{"formula": "AgRb2Br3", "sg": "Pnma", "xc": "r²SCAN+rVV10 shifted to the HSE06 gap", "onset of direct absorption at 1 per μm [eV]": 4.05, "calculated onset above band gap [eV]": 0.04, "onset of direct absorption at 10 per μm [eV]": 4.79, "direct absorption at 589 nm [per μm]": 0.00, "efficiency of an ideal solar cell 0.5 μm thick by direct absorption [%]": 0.0}